formula & space group & theory & remark & excess enthalpy over a mechanical mixture of C2/m Ba$_{4}$PI$_{5}$ and C2/m Ba$_{4}$PBr$_{5}$ [meV/atom] \\
\hline
Ba$_{4}$PI$_{4}$Br & #12 & PBEsol & doubtful: the cell and its end members may not have kept one structure & 10.50 \\